Computed values

crystal; system; method; remark; result
an N vacancy near the interface of Si3N4 on GaN(1-100); 5.2 Å into the amorphous Si3N4 from interface 2, at a site bonded to 3 Si; DFT-HSE06; "one site in one model; this method missed its lab check"; effective correlation energy U_eff at charge state 0 -0.08 eV
C vacancy near the SiO2/4H-SiC(11-20) interface; 4H-SiC region, 5.3 Å from interface no. 1, 4 Si in the site's first coordination shell; DFT-r2SCAN; "one site in one model; the same calculation in HSE06 missed its lab check"; "effective correlation energy U_eff at charge state +1 0.21 eV; effective correlation energy U_eff at charge state 0 1.04 eV; effective correlation energy U_eff at charge state -1 0.07 eV"
oxygen vacancy near the a-La2O3/a-SiO2 interface; d = 0.3 Å from interface 1 into a-SiO2, first shell 2 La / 1 Si; DFT-HSE06; "one site in one model; not converged with the cell's size; this method missed its lab check"; effective correlation energy U_eff at charge state +1 -0.60 eV
interstitial hydrogen close to the interface between HfO2 and GaAs(110); 5.4 Å into the amorphous HfO2 from interface 1, the upper (110) face of GaAs against HfO2, bonded to 1 O at charge +1, bonded to 2 Hf at charge -1; HISS; "one site in one model; the H stays a proton, with its electrons on the stack's own atoms; the same calculation in HSE06 missed its lab check"; effective correlation energy U_eff at charge state 0 -3.01 eV